Formula, Space group, System, Theory, Remark, Result
germanium-I, -, "substitutional sulfur dopant neighboring a substitutional carbon dopant, at the measured lattice, charge +1, spin 1/2, about C3v symmetry, nucleus: Ge with 4 Ge at 2.45 Å, 5.76 Å from the atom with the most spin, mean of 3 alike", PBEsol on HSE06 geometries, -, net spin within the atom's Voronoi cell 0.013 electrons
the reaction AlH(CH3)2Cl* → AlH(CH3)2* + Cl* on Al/Cu-terminated θ-CuAl2(101), -, -, optB88-vdW//rev-vdW-DF2, this method puts whole depositions too far uphill; a bond is so stretched that an adsorbate may be little more than its pieces, "reaction energy relative to isolated adsorbed species, without coadsorbate interactions 0.02 eV"
Y atom inserted into amorphous LaAlO3, -, "charge q = +3, E_F − E_VBM = E_g/2, mean of the per-cell minimum-energy sites", r2SCAN+rVV10 on r2SCAN geometries, not checked against measurements; a learned potential made the glass, solution energy referenced to bulk Y -4.53 eV; insertion energy relative to an isolated Y atom -8.87 eV
Cp adsorbed on Si-terminated MnP-type RhSi(011) (axes b < a < c) precovered with 12.6 Si per nm², -, periodic surface cell of 1.58 square nanometres, r2SCAN+rVV10//rev-vdW-DF2, the same calculation in rev-vdW-DF2 missed its lab check on clean surfaces; the search may have missed a lower arrangement of the layer, ΔE_form (ref. CH4(g) and H2(g)) 5.50 eV; ΔE_ads relative to the clean surface (positive = weaker adsorption) -0.14 eV
zinc-blende gallium arsenide, F-43m, "nitrogen substituting for arsenic neighboring a gallium-on-arsenic antisite defect, charge 0, spin 1, about Cs symmetry, nucleus: As with 4 Ga at 2.45 to 2.47 Å, 4.02 Å from the atom with the most spin, mean of 2 alike, the lower in isotropic coupling's size of 2 such", DD-PBE0 on HSE06 geometries, the ground state is unsure, arsenic-75 quadrupolar coupling constant C_Q 8.48 MHz; net spin within the atom's Voronoi cell 0.042 electrons
"amorphous multicomponent oxide with In, Ga and Zn cations in a mole ratio of 1:3:6", -, "Zn atom (bonded to 4 O and 1 H; to 4 O without the defect; 2.02 Å from the defect) at an O vacancy holding one H (charge -1; as H on metal; the missing O was bonded to 1 Ga and 3 Zn; nearest metals Ga at 1.8 Å, Zn at 2.0 Å, Zn at 2.0 Å, Zn at 2.6 Å and In at 3.3 Å)", r²SCAN, "such values missed their lab check; a learned potential made the glass; it may ionize in a larger cell; metals trap two of the electrons, and in HSE06 such forms are almost never as stable as charge +1", zinc-67 quadrupolar coupling C_Q 37.7 MHz; EFG tensor asymmetry 0.40
breaking of the Si-N bond of Si(OSiH3)2(NH2)-NHSiH3 by HF together with H3PO4 in water (silicon oxynitride cluster model), -, "1 M pre-complexed etchant, +3 explicit H2O, associative route", LC-ωPBE-D3(BJ)/SMD//B3LYP-D4, this method missed its lab check, "Gibbs energy ΔG at 25 °C of the third intermediate (an adduct) referenced to infinitely separated reactants -81.6 kJ mol⁻¹; ΔG‡ of TS4 (Si–O bond scission) measured from the separated reactants at 25 °C -24.0 kJ mol⁻¹; ΔG of adduct intermediate IM4 with respect to the separate reactants at 25 °C -35.0 kJ mol⁻¹; Gibbs energy of the fifth transition state relative to the separated reactants (Si-O forms, 25 °C) -1.4 kJ/mol; ΔG(INT5, adduct) at 25 °C relative to separated reactants -51.7 kJ mol⁻¹; free energy of the sixth intermediate, an adduct, with respect to the isolated reactants at 25 °C -61.7 kJ mol⁻¹"
a single W adatom at a B step (with a triangular microfacet) of Re(0001), -, -, RPBE, the same calculation in r2SCAN+rVV10 missed its lab check on barriers, "migration barrier on the upper terrace, by hopping 0.378 eV; hopping activation energy along the base of the step 0.426 eV; step-down diffusion barrier via the hopping mechanism, relative to the upper-edge site 1.514 eV; ΔE_ES for the hopping mechanism, E_TS(descent) − E_TS(terrace) 1.152 eV; E_ex for descent of the step (from the upper edge) 0.859 eV; ES barrier for descent by exchange, E_saddle(step) − E_saddle(terrace) 0.498 eV"